Calculated properties

monolayer GeSe (SnS type), at +1% biaxial strain, in a form with no polar shift, on the polar form's lattice / LDA (remark: not checked against measurements) / energy relative to the polar phase: 41.07 meV per 4-atom cell
monolayer GeS (SnS type), at -4% biaxial strain, in a form with no polar shift, on the polar form's lattice / HSE06 on r2SCAN+rVV10 geometries (remark: not checked against measurements) / energy relative to the polar phase: 643.29 meV per 4-atom cell